Computed values

* ZrSi<sub>2</sub> (Cmcm, No. 63), Cr interstitial migration, cell edges c, a, b in order of increasing length: r2SCAN QTAIM (Bader) net atomic charge of Cr at the saddle point 0.31 e, local magnetic moment on Cr in the transition state 2.90 Bohr magnetons, saddle-point relaxation volume 17.3 Å³, shortest Cr-Si interatomic distance at the saddle point 2.33 Å, shortest Cr-Zr interatomic distance at the saddle point 2.71 Å
* one Cr atom on defective free-standing monolayer 1H-MoS<sub>2</sub> (a single V_S in the upper face) under 4% biaxial tension, initial adsorption site, atom arriving from below: r2SCAN+rVV10 Cr Bader charge 0.96 e, atomic moment of chromium by Hirshfeld analysis 4.23 Bohr magnetons, total magnetisation 4 Bohr magnetons, distance of closest approach between Cr and S atoms 2.39 Å, distance of closest approach between Cr and Mo atoms 2.79 Å
* Os (P6<sub>3</sub>/mmc, No. 194), Cr diffusing by the vacancy mechanism, on the Os sublattice, in a pair with one Os vacancy: r2SCAN Bader charge on Cr in the most stable configuration 0.95 e, local magnetic moment on Cr in the most stable configuration 1.45 Bohr magnetons, ΔV<sub>rel</sub> (ground state) -5.8 Å³, d<sub>min</sub>(Cr-Os) in the lowest-energy configuration 2.65 Å
* WC (P-6m2, No. 187), Cr diffusing by the vacancy mechanism, on the W sublattice, in a pair with one W vacancy: r2SCAN Bader charge on Cr in the most stable configuration 1.18 e, local magnetic moment on Cr in the most stable configuration 0 Bohr magnetons, ΔV<sub>rel</sub> (ground state) -6.0 Å³, d<sub>min</sub>(Cr-C) in the lowest-energy configuration 2.06 Å
* RuAl (Pm-3m, No. 221), point defect Cr<sub>Ru</sub>: r2SCAN net Bader charge of chromium 0.26 e, Cr site moment, m(Cr) 3.17 Bohr magnetons, defect relaxation volume 2.3 Å³, shortest chromium-aluminum distance 2.66 Å, shortest chromium-ruthenium distance 2.93 Å